Simulation summary

non-polar orthorhombic (Pbcn) ZrO2 with Sc on 12.5% of the cation sites and Ta on 12.5% of the cation sites, stress-free, one quasi-random Zr24Sc4Ta4O64 cell
functional: r2SCAN+rVV10
O effective coordination number: 2.8
average length of bonds to O: 2.075 angstrom